Compound; Symmetry; Case; Theory; Longest distance from La to its first shell of neighbours [Å]; Strain normal to the (001) plane [%]
LaMn2Ge2N; Cmmm; -1% biaxial strain in the (001) plane; GGA-PBEsol; 3.410; 0.714